- HfO₂, tetragonal, S.G. P42/nmc, cation sites 3.12% Al and 3.12% V, cell and ions relaxed to zero stress, single Hf₃₀AlVO₆₄ SQS cell: r²SCAN (remark: not checked against measurements; the tetragonal cell is distorted, and is tetragonal only on average) smallest pseudocubic lattice constant 5.053 Å, intermediate pseudo-cubic cell parameter 5.054 Å, longest edge of the pseudocubic cell 5.204 Å
- monoclinic (P21/c) HfO2 with Al on 6.25% of the cation sites and Ta on 6.25% of the cation sites, stress-free, one quasi-random Hf28Al2Ta2O64 cell: r2SCAN+rVV10 (remark: not checked against measurements) smallest pseudocubic lattice constant 5.068 Å, intermediate pseudo-cubic cell parameter 5.123 Å, longest edge of the pseudocubic cell 5.272 Å
- monoclinic polymorph of HfO₂ (space group P21/c), on a (001) polar-phase template at 0% epitaxial strain, each phase in its own minimum-energy orientation: GGA-PBEsol (remark: not checked against measurements) smallest pseudocubic lattice constant 5.018 Å, intermediate pseudo-cubic cell parameter 5.228 Å, longest edge of the pseudocubic cell 5.260 Å
- P42/nmc tetragonal Hf₀.₅Zr₀.₅O₂, Y on 6.25% of cation sites, compensating O vacancies on 1.56% of O sites, lattice-matched to the polar phase's (111) plane under +1% biaxial strain, own minimum-energy orientation, cation disorder from a single Hf₁₅Zr₁₅Y₂O₆₃ SQS: GGA-PBEsol (remark: not checked against measurements; the tetragonal cell is distorted, and is tetragonal only on average) smallest pseudocubic lattice constant 5.083 Å, intermediate pseudo-cubic cell parameter 5.102 Å, longest edge of the pseudocubic cell 5.188 Å
- monoclinic (P21/c) HfO2 with Ba on 3.12% of the cation sites and compensating vacancies on 1.56% of the O sites, clamped to the polar phase's (001) plane at +1% biaxial strain, in its own lowest orientation, one quasi-random Hf31BaO63 cell: DFT-LDA (remark: not checked against measurements) smallest pseudocubic lattice constant 5.028 Å, intermediate pseudo-cubic cell parameter 5.177 Å, longest edge of the pseudocubic cell 5.254 Å
- ZrO₂:Ga,Nb (6.25 and 6.25 cat%, respectively) in the monoclinic P21/c phase, cell and ions relaxed to zero stress, single Zr₂₈Ga₂Nb₂O₆₄ SQS cell: HSE (remark: not checked against measurements) smallest pseudocubic lattice constant 5.123 Å, intermediate pseudo-cubic cell parameter 5.151 Å, longest edge of the pseudocubic cell 5.328 Å
- monoclinic (P21/c) ZrO2 with Sr on 3.12% of the cation sites and compensating vacancies on 1.56% of the O sites, stress-free, one quasi-random Zr31SrO63 cell: r²SCAN (remark: not checked against measurements) smallest pseudocubic lattice constant 5.164 Å, intermediate pseudo-cubic cell parameter 5.239 Å, longest edge of the pseudocubic cell 5.341 Å
- Cr-substituted m-phase HfO₂ (P21/c) with a Cr cation fraction of 18.8% and a compensating O-vacancy fraction of 4.69%, cell and ions relaxed to zero stress, single Hf₂₆Cr₆O₆₁ SQS cell: HSE (remark: not checked against measurements) smallest pseudocubic lattice constant 5.102 Å, intermediate pseudo-cubic cell parameter 5.119 Å, longest edge of the pseudocubic cell 5.271 Å